Simulation summary

DFT (PBEsol) predicts that MnAu₅ in Cmmm, no. 65 (remark: without LO-TO splitting) has a top zone-centre optical mode of 174 cm⁻¹.

r2SCAN meta-GGA gives BaCaIr₃Rh in R3̄m, no. 166 a density of electronic states g(E) within roughly 0.4 eV on either side of the Fermi level of 0.964 states/eV per atom.

DFT (PBEsol) gives La₄CoBi₂ in I4/mmm, no. 139 a c33 of 100.5 GPa, a c44 of 19.04 GPa, a Voigt-Reuss-Hill Poisson ratio ν_VRH of 0.298, a v_L (polycrystal) of 3.368 km/s, a transverse wave speed c_T in a polycrystalline solid of 1.808 km/s and a θ_D from the mean sound velocity of 191.6 K.

r2SCAN meta-GGA gives Mg₂ZnBN₃ in P6₃/mmc, no. 194 ((0001) plane strained biaxially by -1.5%) a volume of 11.8 Å³ per atom.

SevenNet-0 (machine-learned potential) gives Ti₂Ga₃ in Cmcm, no. 63 an E_f of -0.36 eV per atom.

PET-OMAD-S (machine-learned potential) predicts that GeSn11 in P31m has a B_0 of 41 GPa.

DFT-LDA predicts that Nb₄Mn₄Ni₄Al₃Ga in P4̄3m, no. 215 has a density of electronic states g(E) within roughly 0.4 eV on either side of the Fermi level of 0.841 states/eV per atom.

DD-RSH-CAM gives MgGa₂S₄ in R3m, no. 160 a computed lowest direct bandgap of 2.014 eV.

DFT (PBEsol) predicts that MgTi4Ag2Zn in R-3m has a density of electronic states g(E) within roughly 0.2 eV on either side of the Fermi level of 0.959 states/eV per atom, a DOS spin polarization near E_F of -24.44 %, a c11 of 187.1 GPa, a c12 of 94.47 GPa, a c13 of 51.67 GPa and a c33 of 214.1 GPa.

r2SCAN meta-GGA predicts that In2AlGaSe4 in P1 has a directionally averaged hole effective mass (harmonic mean) of 0.306 mₑ.

PET-OMat-S (machine-learned potential) predicts that ZrTiPd₂Si₂ in I4̄, no. 82 has a G_VRH of 24.97 GPa, a VRH Young's modulus of 70.13 GPa, a maximum zone-centre vibrational frequency of the computational cell of 293.4 cm⁻¹, an energy relative to the P4̄m2 ordering with 100% unlike pairs of 420.3 meV/atom, a Voigt-Reuss-Hill Poisson ratio ν_VRH of 0.404 and a v_L (polycrystal) of 5.040 km/s.

When CrB2 (P6/mmm) is measured, the formation enthalpy is -125.5 kJ/mol (hexagonal, 298 K). LAK predicts that AlB2-type CrB₂ has an E_f of -0.29 eV per atom.